DFT results

bare β-Si₃N₄ (0001) surface, Al atom (bonded to 3 Cl, and to N of the surface) of intact adsorbed AlCl3, coverage 0.67 per nm² / r²SCAN+rVV10 (remark: the surface is metastable, as it has a lower form; at best metastable, as a reacted form is lower) / minimum bond distance r_min(Al–Cl) 2.07 angstrom / d_max(Al–Cl) 2.36 angstrom / adsorbate–substrate bond distance d(Al–N) 1.79 angstrom / height above the topmost non-hydrogen atom of the adsorbate-free surface 1.4 angstrom
hydroxylated (0001) surface of α-Al₂O₃ with a bridging OH density of 15.3 nm⁻², Al atom (in AlCl2; bonded to 2 Cl, and to 3 O of the surface) of the adsorbed product of the step O-H* + AlCl3 → O-AlCl2* + HCl, coverage 0.73 per nm² / r²SCAN+rVV10 (remark: the product may have lower forms) / minimum bond distance r_min(Al–Cl) 2.27 angstrom / d_max(Al–Cl) 2.29 angstrom / closest Al–O contact distance to the surface 1.73 angstrom / longest Al–O bond length to the surface 1.97 angstrom / height above the topmost non-hydrogen atom of the adsorbate-free surface 1.0 angstrom
(2×1)-reconstructed Si(100) surface with one Si–OH and one Si–H per dimer, all Si–OH on the same side of the row, Al atom (bonded to 3 Cl, and to O of the surface) of intact adsorbed AlCl3, coverage 0.85 per nm² / r²SCAN+rVV10 / minimum bond distance r_min(Al–Cl) 2.10 angstrom / d_max(Al–Cl) 2.14 angstrom / adsorbate–substrate bond distance d(Al–O) 1.84 angstrom / height above the topmost non-hydrogen atom of the adsorbate-free surface 1.4 angstrom
α-cristobalite SiO2(101) with 4.9 single silanols per nm², Al atom (bonded to 3 Cl, and to O of the surface) of intact adsorbed AlCl3, coverage 0.61 per nm² / r²SCAN+rVV10 / minimum bond distance r_min(Al–Cl) 2.09 angstrom / d_max(Al–Cl) 2.14 angstrom / adsorbate–substrate bond distance d(Al–O) 1.87 angstrom / height above the topmost non-hydrogen atom of the adsorbate-free surface 1.7 angstrom